According to r2SCAN0, Mg2Cd2SeS3 (#25) (remark: doubtful: it includes the strain energy of another functional's geometry) has an alloy formation enthalpy from the Pmmn parent compounds MgCdS2 and MgCdSe2 of 12.79 meV/atom.

At the HSE06 level, Mg2Cd2Se3S (#25) (remark: doubtful: it includes the strain energy of another functional's geometry) shows an alloy formation enthalpy from the Pmmn parent compounds MgCdS2 and MgCdSe2 of 5.746 meV/atom.